With r2SCAN, we obtain for the V_Si–F complex in NiSi [Pnma] (F coordinated by 3 Ni) a shortest F-Ni interatomic distance of 2.01 Å and an off-center displacement of F from the vacancy at the nearest ideal Si site of 0.62 Å.